Calculated properties

* VIr5 (Cmmm), (100) surface, 5.7 Å film: r²SCAN+SOC work function 5.16 eV
* Hf₅Ru₄Co intermetallic (#123), (110) slab, 6.8 Å thick film: r2SCAN work function 4.44 eV
* zirconium oxide (Zr₂O) (#162), neutral hydrogen in an interstitial position (Hᵢ), 27-atom simulation cell: r2SCAN largest host-atom relaxation distance 0.008 Å
* cadmium iodide (CdI₂), neutral iodine vacancy (V_I) in a sheet, 36-atom simulation cell: r2SCAN thickness t measured between outermost atomic centres 3.612 Å, mean outward displacement of first-shell atoms from the defect site 0.359 Å, largest host-atom relaxation distance 0.360 Å
* YPSe4 (P-1), sheet, 1 layer: r²SCAN+D3(BJ)-ATM orientationally averaged effective hole mass (harmonic average) 1.115 mₑ
* ZrTa₅Ru₆ intermetallic (#10), (001) slab, 6.8 Å thick film: HSE06 mean density of states in a window of roughly ±0.2 eV centred on E_F 0.428 states/eV per atom
* Ga7Al7O12F2 (R-3), far pair: r2SCAN mean density of states in a window of roughly ±0.4 eV centred on E_F 0.093 states/eV per atom
* barium titanium ruthenium oxide (Ba₂TiRuO₆) (#123), neutral antisite titanium on the ruthenium sublattice (Ti_Ru), 40-atom simulation cell: optB88-vdW mean density of states in a window of roughly ±0.4 eV centred on E_F 0.360 states/eV per atom
* SnGeSi4 (I-4m2), (100) surface, 8.0 Å film, hydrogen-capped: optPBE-vdW (remark: doubtful: it includes the strain energy of another functional's geometry) surface formation energy with respect to the bulk and H₂ molecules 0.285 J m⁻²
* Sc₄BiTe₂Se (#10), neutral boron in an interstitial position (Bᵢ), vs. pure elements, 32 atoms/cell: r2SCAN E_f 2.27 eV
* calcium palladium gallium germanide (Ca₃Pd₂Ga₃Ge) (#189), (101̄0) slab, 18.8 Å thick film: HSE12 work function 2.77 eV
* H2MoO3Cl2 (Pmn21), Nb substituting for Mo, 1 in 4: r²SCAN+rVV10 total magnetic moment per cell 1 μ_B, highest spin moment of any atom 0.569 μ_B